Calculated properties

According to r2SCAN meta-GGA, Fe₂VGa (Fm3̄m, no. 225) has a critical tensile strain ε_c at peak stress of 24 % and a theoretical tensile strength σ_max in the cubic [001] direction of 14.6 GPa.